LaBe2N2 in #140 (spin-orbit: if heavy) was studied in phonons alone in r²SCAN, at 300 K, where its ρ_ph(300 K) equals 41.88 micro-ohm cm and its r2SCAN electron mean free path at room temperature, including any spin-orbit correction equals 4.0 nm.
Fe4CoNi5 in #83 was studied in phonons alone in PBEsol, with the spins held in order, at 300 K, where its ρ_ph(300 K) equals 2.21 micro-ohm cm and its phonon-limited electron MFP at room temperature equals 67.1 nm.
Ti2ReSi6 in #21 (spin-orbit: if heavy) was studied in the Boltzmann equation for a metal (on r²SCAN's electron-phonon coupling, with PBEsol's spin-orbit correction), where its ρ_ph(300 K) equals 32.77 micro-ohm cm, its electrical resistivity due to phonon scattering at room temperature in the direction of highest conductivity (r²SCAN plus any spin-orbit coupling correction) equals 24.32 micro-ohm cm, its resistivity along the most resistive direction divided by that along the least resistive (r²SCAN, any spin-orbit correction included) equals 1.93, its r2SCAN electron mean free path at room temperature, including any spin-orbit correction equals 7.7 nm, its Drude relaxation time at room temperature (r2SCAN, with any spin-orbit correction) equals 14.9 fs and its electrical resistivity of a square nanowire 8 nm wide at room temperature (r2SCAN, with any SOC correction) equals 38.2 micro-ohm cm.
BiZr3Te2 in #189 (spin-orbit: if heavy) was studied in the Boltzmann equation for a metal (on r²SCAN's electron-phonon coupling, with PBEsol's spin-orbit correction), where its ρ_ph(300 K) equals 64.52 micro-ohm cm, its electrical resistivity due to phonon scattering at room temperature in the direction of highest conductivity (r²SCAN plus any spin-orbit coupling correction) equals 52.40 micro-ohm cm, its resistivity along the most resistive direction divided by that along the least resistive (r²SCAN, any spin-orbit correction included) equals 2.29, its r2SCAN electron mean free path at room temperature, including any spin-orbit correction equals 4.3 nm, its Drude relaxation time at room temperature (r2SCAN, with any spin-orbit correction) equals 10.7 fs and its electrical resistivity of a square nanowire 8 nm wide at room temperature (r2SCAN, with any SOC correction) equals 74.0 micro-ohm cm.
Lu3As2Se in #139 (spin-orbit: if heavy) was studied in the Boltzmann equation for a metal (on r²SCAN's electron-phonon coupling, with PBEsol's spin-orbit correction), where its ρ_ph(300 K) equals 17.07 micro-ohm cm, its electrical resistivity due to phonon scattering at room temperature in the direction of highest conductivity (r²SCAN plus any spin-orbit coupling correction) equals 16.89 micro-ohm cm, its resistivity along the most resistive direction divided by that along the least resistive (r²SCAN, any spin-orbit correction included) equals 1.03, its r2SCAN electron mean free path at room temperature, including any spin-orbit correction equals 13.0 nm, its Drude relaxation time at room temperature (r2SCAN, with any spin-orbit correction) equals 14.1 fs and its electrical resistivity of a square nanowire 8 nm wide at room temperature (r2SCAN, with any SOC correction) equals 34.6 micro-ohm cm.
Within the Boltzmann equation for a metal (on r²SCAN's electron-phonon coupling, with PBEsol's spin-orbit correction), Th2ScH6 in #71 (spin-orbit: if heavy) is found to have a ρ_ph(300 K) of 14.58 micro-ohm cm, an electrical resistivity due to phonon scattering at room temperature in the direction of highest conductivity (r²SCAN plus any spin-orbit coupling correction) of 13.13 micro-ohm cm, a resistivity along the most resistive direction divided by that along the least resistive (r²SCAN, any spin-orbit correction included) of 1.24, a r2SCAN electron mean free path at room temperature, including any spin-orbit correction of 17.2 nm, a Drude relaxation time at room temperature (r2SCAN, with any spin-orbit correction) of 30.9 fs and an electrical resistivity of a square nanowire 8 nm wide at room temperature (r2SCAN, with any SOC correction) of 32.8 micro-ohm cm.
D019 Fe3Sn in #194 was studied in phonons alone in PBEsol, with the spins held in order, at 300 K, where its ρ_ph(300 K) equals 21.07 micro-ohm cm and its phonon-limited electron MFP at room temperature equals 7.7 nm.
YPd2Au in #123 (spin-orbit: if heavy) was studied in the Boltzmann equation for a metal (on r²SCAN's electron-phonon coupling, with PBEsol's spin-orbit correction), where its ρ_ph(300 K) equals 11.29 micro-ohm cm, its electrical resistivity due to phonon scattering at room temperature in the direction of highest conductivity (r²SCAN plus any spin-orbit coupling correction) equals 8.27 micro-ohm cm, its resistivity along the most resistive direction divided by that along the least resistive (r²SCAN, any spin-orbit correction included) equals 1.67, its r2SCAN electron mean free path at room temperature, including any spin-orbit correction equals 48.0 nm, its Drude relaxation time at room temperature (r2SCAN, with any spin-orbit correction) equals 44.3 fs and its electrical resistivity of a square nanowire 8 nm wide at room temperature (r2SCAN, with any SOC correction) equals 27.7 micro-ohm cm.
Within phonons alone in r²SCAN, at 300 K, TiBeGe in P63/mmc (spin-orbit: if heavy) is found to have a ρ_ph(300 K) of 18.47 micro-ohm cm and a r2SCAN electron mean free path at room temperature, including any spin-orbit correction of 15.4 nm.
Li2Ca2Cu3Zn12 in #166 (spin-orbit: if heavy) was studied in phonons alone in r²SCAN, at 300 K, where its ρ_ph(300 K) equals 15.72 micro-ohm cm and its r2SCAN electron mean free path at room temperature, including any spin-orbit correction equals 9.4 nm.
VMn2Co3Ge3 in #38 was studied in phonons alone in PBEsol, with the spins held in order, at 300 K (remark: relaxed again to an a axis 8% shorter than its try's), where its ρ_ph(300 K) equals 155.81 micro-ohm cm and its phonon-limited electron MFP at room temperature equals 2.2 nm.
La2SbTe in R-3m (spin-orbit: if heavy) was studied in the Boltzmann equation for a metal (on r²SCAN's electron-phonon coupling, with PBEsol's spin-orbit correction), where its ρ_ph(300 K) equals 22.23 micro-ohm cm, its electrical resistivity due to phonon scattering at room temperature in the direction of highest conductivity (r²SCAN plus any spin-orbit coupling correction) equals 22.19 micro-ohm cm, its resistivity along the most resistive direction divided by that along the least resistive (r²SCAN, any spin-orbit correction included) equals 1.00, its r2SCAN electron mean free path at room temperature, including any spin-orbit correction equals 9.8 nm, its Drude relaxation time at room temperature (r2SCAN, with any spin-orbit correction) equals 14.3 fs and its electrical resistivity of a square nanowire 8 nm wide at room temperature (r2SCAN, with any SOC correction) equals 50.0 micro-ohm cm.